Formula, Symmetry, Case, Theory, Remark, Result
AlN, P63mc, "Ni on Al's site at the threading screw (c-type) dislocation, Burgers vector [0001], line along [0001], lowest core structure found, one defect per 10.0 Å of line", r2SCAN meta-GGA, not checked against measurements, "ε(+1/0) − E_VBM,bulk at the core 1.71 eV; ε(0/-1) − E_VBM,bulk at the core 1.91 eV; +1/0 charge-state transition energy in the bulk crystal, away from the dislocation, referenced to the bulk valence band edge 0.08 eV; 0/-1 charge-state transition energy in the bulk crystal, away from the dislocation, referenced to the bulk valence band edge 2.02 eV; -1/-2 charge-state transition energy in the bulk crystal, away from the dislocation, referenced to the bulk valence band edge 4.18 eV"
"bare, unpassivated (001) surface of the monoclinic polymorph of HfO2", -, "surface Hf atom (bonded to 4 O, and to 5 C of the adsorbate; 0.7 Å below the adsorbate-free surface's top heavy atom) beside intact adsorbed Ru(EtCp)2, surface concentration Γ = 0.95 nm⁻²", r2SCAN ΔSCF on r2SCAN+rVV10 geometries, "its lab check passed, but had no case like this; the surface is metastable, as it has a lower form; partly dissociated, with a bond stretched by over 18%; its calibration, in a metal, may not carry over; a bond of the surface opens; less sure for a transition metal in a compound", "Hf 4f7/2 BE (vs. E_vac of the adsorbate-free surface, one-point calibration to experiment) 21.85 eV"
low quartz (silica), -, "Zr_{Si}–Sn_{Si} pair, energetically preferred configuration in each charge state", HSE06 hybrid DFT, the supercell may bias an open shell's anisotropy; not checked against measurements, "formation energy shift per percent of tensile biaxial (001) strain, q = +1, at E_F = E_V -44 meV/%; dE_f/dε for uniaxial stress ∥ [100] (ε > 0 in tension, q = +1, E_F = E_VBM, min. over orientations) -55 meV/%; maximum strain derivative of the defect formation energy over orientations, uniaxial tension along [100], charge state +1, Fermi level at the VBM 28 meV/%"
an As dangling bond (backed by two Ga and one In) near the interface of Al2O3 on In0.5Ga0.5As(110), -, "1.0 Å into the In0.5Ga0.5As from interface 1, the upper (110) face of In0.5Ga0.5As against Al2O3, total charge 0, reaction: among the atoms of As• + HCl, a step that breaks As-Ga, Al-O, Al-O, Al-O, Al-Cl and O-H and forms As-Cl, Ga-O, Al-O, Al-H, O-Al, Al-O and Al-H", LC-ωPBE, one path at one site in one model; a more direct path may be much lower; may include a change elsewhere in the stack; not checked against measurements, "TS energy referenced to the separated reactants, neutral dangling bond and gas-phase HCl 2.27 eV"
amorphous ternary oxide containing gallium and zinc in a mole ratio of 5 to 1, -, "O atom (bonded to 3 Ga; 3.20 Å from the defect) at an O vacancy (charge 0; the missing O was bonded to 1 Ga and 2 Zn; nearest metals Ga at 1.5 Å, Zn at 1.6 Å, Zn at 2.5 Å, Ga at 3.2 Å and Ga at 3.5 Å)", HSE06 on r2SCAN geometries, such values missed their lab check; a learned potential made the glass, C_Q (e²qQ/h) of ¹⁷O 6.61 MHz
alpha-Al2O3, R-3c, "Hf on Al's site next to Hf on Al's site, charge +1, spin 1/2, about D3 symmetry, nucleus: Al with 6 O at 1.81 to 2.00 Å, 2.92 Å from the atom with the most spin, mean of 6 alike", DD-PBE0 on HSE06 geometries, -, ²⁷Al C_Q 2.51 MHz; atomic spin population (Voronoi partitioning) 0.002 electrons
Co(acac)2 adsorbed on Co/Si-terminated CoSi(100) precovered with 10.2 H per nm², -, "1.56 nm² cell, acac: acetylacetonate", RPBE//rev-vdW-DF2, the same calculation in rev-vdW-DF2 missed its lab check on clean surfaces, ΔE_ads (negative for stable adsorption) 1.17 eV; coverage-induced change in adsorption energy from the clean surface (positive if weaker) 1.40 eV
CHCHCH* fragmentation step giving C2H2* + CH* on an Pt(111) slab, -, -, RPBE//rev-vdW-DF2, -, barrier height from the adsorbed reactant to the transition state 1.13 eV
baddeleyite (zirconium dioxide), -, "Pt_{Zr} defect, charge -3, spin 1/2, about C1 symmetry, nucleus: O with 3 Zr at 2.03 to 2.25 Å, 5.02 Å from the atom with the most spin", DD-PBE0 on HSE06 geometries, this charge is never the stable one, ¹⁷O isotropic hyperfine coupling constant -2.24 MHz; anisotropic ¹⁷O hyperfine coupling constant b (A∥ = a + 2b) -0.94 MHz; oxygen-17 quadrupole coupling constant (QCC) -0.77 MHz; atomic spin population (Voronoi partitioning) 0.007 electrons
B diffusion along the Σ11 (113)[1-10] symmetric tilt grain boundary in bcc W, -, -, r2SCAN meta-GGA, this method missed its lab check, interstitial B migration energy along [1-10] 2.32 eV; interstitial B migration energy along [33-2] 5.62 eV
isolated W atom on a graphene sheet under 3% in-plane biaxial tensile strain, -, -, r2SCAN+rVV10, this method missed its lab check on metal adatoms; functionals disagree on its spin, ΔE_ads from the free atom (negative = exothermic) -0.776 eV
"*NH3 → *NH2 + *H on NH*-precovered Mo(321), 14.4 NH* nm⁻²", -, slab cell with a surface area of 1.11 nm², r2SCAN+rVV10//rev-vdW-DF2, the same calculation in rev-vdW-DF2 missed its lab check on clean surfaces' barriers; the search may have missed a lower arrangement of the layer, "barrier height from the adsorbed reactant to the transition state 0.42 eV; E_a of the reverse step, with the products adsorbed apart as the reference 1.93 eV; transition-state energy relative to that on the clean surface, both referenced to the gas phase 0.29 eV"